At the AM05 level, tetragonal NbVF₆ in I4/mmm shows a net magnetic moment μ of 0.00 μB/atom.
According to PBEsol, tetragonal FeIr₃ in P4/mmm (+0.75% biaxial strain parallel to (001)) has a net magnetic moment μ of 0.00 μB/atom.
At the r2SCAN+SOC level, rhombohedral Ti₂Mn₂Ru in R-3m (remark: doubtful) shows a net magnetic moment μ of 0.93 μB/atom.
At the r2SCAN level, orthorhombic Sr₂MnO₃ in Immm (+1% strain applied along the [010] axis) shows a net magnetic moment μ of 0.59 μB/atom.